{"compound": "Be₃SrO₄", "space_group": "P-62c, no. 190", "method": "r2SCAN", "bulk modulus K [GPa]": 148}
{"compound": "Ti₃C₂Cl", "space_group": "P-3m1, no. 164", "method": "PBEsol", "bulk modulus K [GPa]": 157}
{"compound": "Be₄Hf₃LuGe₃Si", "space_group": "P-6m2, no. 187", "method": "r2SCAN", "bulk modulus K [GPa]": 134}
{"compound": "Ta₇Ti", "space_group": "R-3m, no. 166", "method": "r2SCAN", "bulk modulus K [GPa]": 185}
{"compound": "PtNiS₂Cl₂", "space_group": "P-3m1, no. 164", "method": "r²SCAN+rVV10", "bulk modulus K [GPa]": 38}
{"compound": "Pd₃ZnO₇", "space_group": "Pnma, no. 62", "method": "r2SCAN", "bulk modulus K [GPa]": 83}
{"compound": "SiS₂", "space_group": "Fdd2, no. 43", "method": "r2SCAN", "bulk modulus K [GPa]": 16}
{"compound": "orthorhombic CuLa₂O₄", "method": "r²SCAN+U", "bulk modulus K [GPa]": 134, "expt.": "bulk modulus 135 GPa (orthorhombic, powder, neutron diffraction)"}
{"compound": "InRuFeTa", "space_group": "F-43m, no. 216", "method": "r²SCAN+rVV10", "bulk modulus K [GPa]": 170}
{"compound": "Li2MgSiTe4", "space_group": "I-4", "method": "r2SCAN", "bulk modulus K [GPa]": 28}
{"compound": "V₂AlN₃", "space_group": "R-3m, no. 166", "method": "r2SCAN", "bulk modulus K [GPa]": 324}
{"compound": "Sc₅Ge₃", "space_group": "P6₃/mcm, no. 193", "method": "r2SCAN", "bulk modulus K [GPa]": 91}
{"compound": "Ni₆LiO₇", "space_group": "R-3, no. 148", "method": "r²SCAN+U", "bulk modulus K [GPa]": 190}
{"compound": "HgCsP", "space_group": "Cmcm, no. 63", "method": "r²SCAN+rVV10", "bulk modulus K [GPa]": 17}
{"compound": "AlGeAs", "space_group": "Imm2, no. 44", "method": "r²SCAN+rVV10", "bulk modulus K [GPa]": 74}
{"compound": "Rb₃C₆F₂", "space_group": "R-3m, no. 166", "method": "r2SCAN", "bulk modulus K [GPa]": 62}
{"compound": "PtFe₂Se₉", "space_group": "P2₁, no. 4", "method": "r2SCAN", "bulk modulus K [GPa]": 45}
{"compound": "ordered CuSe₀.₅S₀.₅", "space_group": "R3m, no. 160", "method": "r²SCAN+rVV10", "bulk modulus K [GPa]": 77}
{"compound": "GaLuO₃", "space_group": "R-3, no. 148", "method": "r2SCAN", "bulk modulus K [GPa]": 192}
{"compound": "Pt₂Fe₂O₇", "space_group": "P-1, no. 2", "method": "r²SCAN+U", "bulk modulus K [GPa]": 190}
{"compound": "Li2Ga3AlAs2Te4", "space_group": "Cm", "method": "r2SCAN", "bulk modulus K [GPa]": 39}
{"compound": "VSrLiO₄", "space_group": "I-4, no. 82", "method": "r2SCAN", "bulk modulus K [GPa]": 64}
{"compound": "AsTe₂", "space_group": "P-3m1, no. 164", "method": "r²SCAN+rVV10", "bulk modulus K [GPa]": 33}
{"compound": "Hf2Zr2CN3", "space_group": "R-3m", "method": "r2SCAN", "bulk modulus K [GPa]": 258}